First-principles data

Crystal & Space group & Case & Functional & Remark & Result & experimental value \\
\hline
Mg₄EuSrSb₄ & P2/m & - & PBEsol+U & - & mh* (harmonic average over directions) 0.198 m_e; largest local magnetic moment (spin contribution) 6.752 μB & - \\
CdSeMoO₆ & - & atomically thin sheet, -1.5% in-plane biaxial strain & r2SCAN & doubtful & mh* (harmonic average over directions) 2.633 m_e & - \\
GaSe & - & atomically thin sheet & LDA & - & mh* (harmonic average over directions) 2.957 m_e & - \\
Cd₂SiMoO₇ & Cm & - & PBEsol & doubtful & mh* (harmonic average over directions) 3.182 m_e & - \\
Sn₂PbSrO₆ & P4/mmm & - & LDA & doubtful & mh* (harmonic average over directions) 1.354 m_e & - \\
AlH₃ & R-3c & -1% axial strain in the [0001] direction & r2SCAN & doubtful & mh* (harmonic average over directions) 1.525 m_e & - \\
Ga3AlAs3Sb & Cm & -0.8% uniaxial strain along [001] & r2SCAN & - & mh* (harmonic average over directions) 0.144 m_e; ΔE vs. the undeformed cell 0.584 meV/atom; axial stress under uniaxial loading (tensile positive) -0.902 GPa & - \\
beta-Si3N4 & P63/m & - & r2SCAN & - & mh* (harmonic average over directions) 1.027 m_e & - \\
ordered Al₀.₄Sc₀.₆N & C2/m & - & PBEsol & - & mh* (harmonic average over directions) 0.418 m_e & - \\
CsRbLiInCl6 & F-43m & - & LDA & doubtful & mh* (harmonic average over directions) 1.158 m_e & - \\
ordered AlAs₀.₂₅Sb₀.₇₅ & R3m & - & PBEsol & - & mh* (harmonic average over directions) 0.180 m_e; Hill shear modulus 30.36 GPa; Young's modulus (Voigt–Reuss–Hill average) 77.31 GPa; C11 101.8 GPa; C12 35.93 GPa & - \\
KRb₂AsF₆ & Fm-3m & - & AM05 & - & mh* (harmonic average over directions) 1.960 m_e & - \\
LiHV₂O₆ & R3 & - & PBE & - & mh* (harmonic average over directions) 2.475 m_e & - \\
ordered Ge₀.₅Si₀.₅O₂ & I4₁/amd & - & r2SCAN & - & mh* (harmonic average over directions) 1.520 m_e & - \\
Al3As2Sb & I-4m2 & - & PBE+D3 & - & mh* (harmonic average over directions) 0.206 m_e; Hill shear modulus 35.62 GPa; Young's modulus (Voigt–Reuss–Hill average) 90.00 GPa; C11 118.2 GPa; C12 25.09 GPa & - \\
Zr3Sn3N8 & R-3m & - & LDA (VWN) & doubtful & mh* (harmonic average over directions) 0.970 m_e & - \\
SnCd₄GeSi₂N₈ & P1 & - & PBEsol & - & mh* (harmonic average over directions) 1.204 m_e & - \\
NiO & R-3m & -2.4% uniaxial strain along [0001] & revPBE & - & mh* (harmonic average over directions) 1.081 m_e; largest local magnetic moment (spin contribution) 1.341 μB & unstrained NiO (rhombohedral, R-3m): ordered moment 2 μB (for Ni, neutron diffraction); unstrained NiO (rocksalt, Fm-3m): hole mass 6 m_e \\
FeCr₃O₆ & R3 & - & PBEsol+U & doubtful & mh* (harmonic average over directions) 3.190 m_e & - \\
GaAl₃Sb₂As₂ & Fmm2 & - & PBE & - & mh* (harmonic average over directions) 0.127 m_e & - \\
Ga₃In₉Se₆TeS₅ & P31m & -3% equibiaxial strain in (0001), other strain components zero & PBE+D3(BJ) & - & mh* (harmonic average over directions) 0.281 m_e; ΔE vs. the undeformed cell 15.82 meV/atom; average in-plane stress (tensile positive) -3.170 GPa & - \\
SnZrPb₂O₆ & Pmm2 & - & r2SCAN & - & mh* (harmonic average over directions) 0.671 m_e & - \\
ordered Mg₀.₃₇₅Zn₀.₆₂₅Te & Pm & - & r2SCAN & - & mh* (harmonic average over directions) 0.369 m_e & - \\
LaNbO4 & P-4m2 & - & PBEsol & - & mh* (harmonic average over directions) 6.789 m_e & - \\
tetragonal TlInTe2 & I4/mcm & +4.5% shear strain between [100] and [001] & PBE & - & mh* (harmonic average over directions) 0.436 m_e; ΔE vs. the undeformed cell 2.306 meV/atom; τ 0.476 GPa & - \\
BeK₄PAs & R3m & under +3.38% shear between [1-100] and [0001] & GLLB-SC & doubtful & mh* (harmonic average over directions) 3.528 m_e & - \\
HfGeO4 & P-4m2 & - & PBE & doubtful & mh* (harmonic average over directions) 1.572 m_e & - \\
Zn2SnSiO6 & R3 & +1.2% biaxial strain in the (0001) plane & PW91 & - & mh* (harmonic average over directions) 2.566 m_e & - \\
Si₂GeO₆ & C222 & +2.25% equibiaxial strain in (001), other strain components zero & vdW-DF2 & doubtful & mh* (harmonic average over directions) 2.829 m_e & - \\
trigonal NaK₃Se₂O₈ & - & +3% axial strain in the [1-100] direction & SCAN & doubtful & mh* (harmonic average over directions) 4.150 m_e & - \\
SnSi₂O₆ & C2 & keeping the GeSi₂O₆ lattice & LDA & doubtful & mh* (harmonic average over directions) 2.411 m_e & - \\
orthorhombic SrH₂ & - & (001) biaxial strain, ε = -2.4% & WC & - & mh* (harmonic average over directions) 2.086 m_e; ΔE vs. the undeformed cell 4.197 meV/atom; average in-plane stress (tensile positive) -2.034 GPa & - \\